Simulation summary

compound & case & method & remark & result \\
\hline
H₃PO₄-mediated hydrolytic cleavage of the Si–Si bond of the silicon model cluster SiH₂F-SiH₃ in water & 3 further explicit waters, etchant at 1 mol/L, associative path & r²SCAN-D4/SMD//B3LYP-D4 & this method missed its lab check; the change with temperature is unreliable; the vibrations don't confirm a saddle & log10 of the Eyring rate constant per bond (s⁻¹) at 80 °C and 1 M etchant -3.0; log10 of the Eyring rate constant per bond (s⁻¹) at 160 °C and 1 M etchant -1.8 \\
the aqueous cleavage of the Sc-O bond of ScCl2(H2O)-OSc(OH)2(H2O) (a cluster model of Sc2O3) by HCl & 3 further explicit waters, etchant at 1 mol/L, its parts already together, a path on which the metal first binds the new group & LC-ωPBE-D3(BJ)/SMD//B3LYP-D4 & this method missed its lab check; the change with temperature is unreliable; the metal has fewer neighbors than in many solids, so may react far more easily than its film; the metal may hold too few waters; ωB97M-V's barriers on metals are below measured ones; forms with a further bridge, which can be much lower, were left out & log10 of the Eyring rate constant per bond (s⁻¹) at 80 °C and 1 M preassociated etchant 4.1 \\
HF-mediated Ge–O bond scission in the GeO₂ model cluster Ge(OH)₃-OGe(OH)₃ in water & 2 further explicit waters, etchant at 1 mol/L, associative path & PBE0-D3(BJ)/SMD//B3LYP-D4 & this method missed its lab check; the change with temperature is unreliable & log10 of the Eyring rate constant per bond (s⁻¹) at 80 °C and 1 M etchant 5.1 \\
F⁻-induced rupture of the Si–Si bond in the model silicon cluster SiH(SiH₃)(OH)-SiH₃ in water with NH₄⁺ present & 3 further explicit waters, etchant at 1 mol/L, its parts already together, associative path & ωB97M-V/C-PCM//B3LYP-D4 & this method missed its lab check; the change with temperature is unreliable & log10 of the Eyring rate constant per bond (s⁻¹) at 80 °C and 1 M preassociated etchant 3.0 \\
aqueous cleavage of the Si-N bond of Si(OPO(OH)2)(OH)2-NHSiH3 (a cluster model of nitride in phosphoric acid) by HO2⁻ (keeping its O-O bond) & 3 further explicit waters, etchant at 1 mol/L, associative path & PBE0-D3(BJ)/SMD//B3LYP-D4 & this method missed its lab check; the change with temperature is unreliable; ωB97M-V's Si-N barriers are far below those from measured etch rates & log10 of the Eyring rate constant per bond (s⁻¹) at 80 °C and 1 M etchant 4.0 \\
Ge(OH)₃-OSiH₃ + H₃O⁺ acid hydrolysis reaction (aqueous, Ge-O cleavage, SiGe oxide cluster model) & 4 further explicit waters, etchant at 1 mol/L, associative path & ωB97M-V/C-PCM//B3LYP-D4 & this method missed its lab check; the change with temperature is unreliable; probably too high, as the hydronium must stay beside the bond & log10 of the Eyring rate constant per bond (s⁻¹) at 80 °C and 1 M etchant 2.5; log10 of the Eyring rate constant per bond (s⁻¹) at 160 °C and 1 M etchant 2.4 \\
wet-chemical Si-Ge bond oxidation in native-oxide-capped SiGe (cluster model Si(OSiH₃)₂(GeH₃)-GeH₃) by aqueous HO₂⁻ & 3 further explicit waters, etchant at 1 mol/L, multistep oxidation & r²SCAN-D4/SMD//B3LYP-D4 & this method missed its lab check; rough, as its top isn't a saddle; ωB97M-V's barriers for Ge and SiGe are far above those from measured etch rates & log10 of the Eyring rate constant per bond (s⁻¹) at 25 °C and 1 M etchant 6.7 \\
the aqueous cleavage of the Hf-N bond of Hf(OH)3-NHHf(OH)3 (a cluster model of the oxidised surface of a nitride of Hf) by HF with H3O⁺ & 3 further explicit waters, etchant at 1 mol/L, its parts already together, a path on which the metal first binds the new group & ωB97M-V/C-PCM//B3LYP-D4 & this method missed its lab check; the change with temperature is unreliable; the metal has fewer neighbors than in many solids, so may react far more easily than its film; the metal may hold too few waters; ωB97M-V's barriers on metals are below measured ones; forms with a further bridge, which can be much lower, were left out & log10 of the Eyring rate constant per bond (s⁻¹) at 80 °C and 1 M preassociated etchant 3.3 \\
the aqueous oxidation of the Si-Si bond of SiH(SiH3)(OH)-SiH3 (a cluster model of silicon) by H2O2 with HF & 3 further explicit waters, etchant at 1 mol/L, its parts already together, one-step oxidation & r²SCAN-D4/SMD//B3LYP-D4 & this method missed its lab check; the change with temperature is unreliable & log10 of the Eyring rate constant per bond (s⁻¹) at 80 °C and 1 M preassociated etchant 2.5 \\
aqueous In(OH)₂(H₂O)-OIn(OH)₂(H₂O) + OH⁻ reaction (In–O cleavage, In₂O₃ cluster model) & 3 further explicit waters, etchant at 1 mol/L, hydrolysis & ωB97M-V/C-PCM//B3LYP-D4 & this method missed its lab check; the change with temperature is unreliable; the metal has fewer neighbors than in many solids, so may react far more easily than its film; the metal may hold too few waters; ωB97M-V's barriers on metals are below measured ones; forms with a further bridge, which can be much lower, were left out & log10 of the Eyring rate constant per bond (s⁻¹) at 80 °C and 1 M etchant 8.5 \\
the aqueous cleavage of the Si-O bond of SiF3-OSiH3 (a cluster model of SiO2) by water & 6 further explicit waters, in pure water, associative path & ωB97M-V/C-PCM//B3LYP-D4 & this method missed its lab check; the change with temperature is unreliable; rough, as its top isn't a saddle & decadic logarithm of the Eyring–Polanyi rate per bond in s⁻¹ at 80 °C in neat water 6.5; decadic logarithm of the Eyring–Polanyi rate per bond in s⁻¹ at 160 °C in neat water 6.1 \\
water-phase oxidation of Si-Si in the silicon model cluster SiH₂F-SiH₃ by peroxyacetic acid with HF & 3 further explicit waters, etchant at 1 mol/L, its parts already together, multistep oxidation & r²SCAN-D4/SMD//B3LYP-D4 & this method missed its lab check; the change with temperature is unreliable & log10 of the Eyring rate constant per bond (s⁻¹) at 80 °C and 1 M preassociated etchant 6.7 \\
the aqueous cleavage of the Si-O bond of Si-OH at a corner of the cage Si4O6, whose other corners bear H (a cluster model of SiO2) by acid hydrolysis with H3O⁺ & 3 further explicit waters, etchant at 1 mol/L, associative path & LC-ωPBE-D3(BJ)/SMD//B3LYP-D4 & this method missed its lab check; the change with temperature is unreliable; probably too high, as the hydronium must stay beside the bond & log10 of the Eyring rate constant per bond (s⁻¹) at 80 °C and 1 M etchant 0.5; log10 of the Eyring rate constant per bond (s⁻¹) at 160 °C and 1 M etchant 1.0 \\
reaction in water in which HO₂⁻ retains its O–O bond while cleaving the Mo–O bond of a MoO₂(OH)-OMoO₂OH cluster used to model MoO₃ & 3 further explicit waters, etchant at 1 mol/L, a path on which the metal first binds the new group & PBE0-D3(BJ)/SMD//B3LYP-D4 & this method missed its lab check; the change with temperature is unreliable; the metal has fewer neighbors than in many solids, so may react far more easily than its film; the metal may hold too few waters; ωB97M-V's barriers on metals are below measured ones; forms with a further bridge, which can be much lower, were left out & log10 of the Eyring rate constant per bond (s⁻¹) at 80 °C and 1 M etchant 2.4 \\
aqueous cleavage of the Si-O bond of SiF-O at a corner of the prism Si6O9, on the edge between its two triangles, whose other corners bear H (a cluster model of SiO2) by water (helped by H3PO4) & 3 further explicit waters, etchant at 1 mol/L, associative path & LC-ωPBE-D3(BJ)/SMD//B3LYP-D4 & this method missed its lab check; the change with temperature is unreliable & log10 of the Eyring rate constant per bond (s⁻¹) at 80 °C and 1 M etchant 1.9; log10 of the Eyring rate constant per bond (s⁻¹) at 160 °C and 1 M etchant 1.9 \\
water-induced Si–Si bond scission in the SiH(SiH₃)₂-SiH₃ cluster model of silicon in aqueous solution & no further explicit waters, etchant at 1 mol/L, direct path with no adduct & PBE0-D3(BJ)/SMD//B3LYP-D4 & this method missed its lab check; the change with temperature is unreliable & decadic logarithm of the Eyring–Polanyi rate per bond in s⁻¹ at 80 °C in neat water -14.6; decadic logarithm of the Eyring–Polanyi rate per bond in s⁻¹ at 160 °C in neat water -10.3 \\